Simulation summary

ordered Zr₀.₈Ti₀.₂N (I4/m) by r2SCAN+SOC → mean density of states in a window of roughly ±0.4 eV centred on E_F 0.374 states/eV per atom
discandium carbide (P3̄m1), Ti_{Sc} defect, on 1 of 18 sublattice sites by vdW-DF-cx → mean density of states in a window of roughly ±0.4 eV centred on E_F 0.866 states/eV per atom
PdAuAgIn (P42/mmc), neutral In vacancy, 32-atom cell by r2SCAN → mean density of states in a window of roughly ±0.4 eV centred on E_F 0.330 states/eV per atom
manganese zinc carbide (Mn₂ZnC) (R3̄m), Ge_{C} defect, on 1 of 7 sublattice sites by r2SCAN → mean density of states in a window of roughly ±0.4 eV centred on E_F 0.463 states/eV per atom, degree of spin polarisation around E_F -27.25 %, highest spin magnetic moment among all atomic sites 2.750 μ_B
calcium yttrium selenide (Ca₄YSe₅) (I4/m) by r2SCAN → mean density of states in a window of roughly ±0.4 eV centred on E_F 0.245 states/eV per atom
ordered Zr₀.₇₅Ti₀.₂₅N (I4/mmm) by HSE06 → mean density of states in a window of roughly ±0.4 eV centred on E_F 0.330 states/eV per atom
Sc₂Zr₂Fe₂Si₃Ge (Cm) by r2SCAN → mean density of states in a window of roughly ±0.4 eV centred on E_F 0.628 states/eV per atom, E_mix (ref. ScZrFeGe₂ and ScZrFeSi₂, both C2/m) 17.40 meV per atom
intermetallic Zr₆AuBi₂ (P31m), Sc_{Zr} defect (11-fold site), on 1 of 18 sublattice sites by PBEsol → mean density of states in a window of roughly ±0.4 eV centred on E_F 0.763 states/eV per atom
Au3Cu (Pmmn), Hg substituting for Au (site 2 of 2), 1 in 24 by r2SCAN → mean density of states in a window of roughly ±0.4 eV centred on E_F 0.285 states/eV per atom
intermetallic AuCu₅Sn₄Bi₂ (P3m1), Si_{Bi} defect (next to 6 Cu), on 1 of 6 sublattice sites by PBEsol → mean density of states in a window of roughly ±0.4 eV centred on E_F 0.386 states/eV per atom
intermetallic TaMo₃ (P4/mmm), Va_{Mo}⁰ defect (site 3 of 4), 32-site supercell by r2SCAN+SOC → mean density of states in a window of roughly ±0.4 eV centred on E_F 0.640 states/eV per atom
La5Pd2Au (I4/mcm), neutral La vacancy (12-fold site), 32-atom cell by r2SCAN+SOC → mean density of states in a window of roughly ±0.4 eV centred on E_F 1.077 states/eV per atom
sodium ruthenium fluoride (Na₂RuF₆) (P3̄1m), Mg_{Na} defect, on 1 of 6 sublattice sites by BEEF-vdW → mean density of states in a window of roughly ±0.4 eV centred on E_F 0.388 states/eV per atom, degree of spin polarisation around E_F -97.76 %, total magnetization of the cell 4.999 μ_B, highest spin magnetic moment among all atomic sites 1.328 μ_B
intermetallic V₂Al (I4/mmm), Va_{V}⁰ defect, 27-site supercell by vdW-DF-cx → mean density of states in a window of roughly ±0.4 eV centred on E_F 0.984 states/eV per atom
zirconium nitride (Zr₄N) (Pm3̄m), Va_{N}⁰ defect, 40-site supercell by r2SCAN+SOC → mean density of states in a window of roughly ±0.4 eV centred on E_F 0.854 states/eV per atom
SrIn4Ga3 (P4/mmm) by r2SCAN+SOC → mean density of states in a window of roughly ±0.4 eV centred on E_F 0.314 states/eV per atom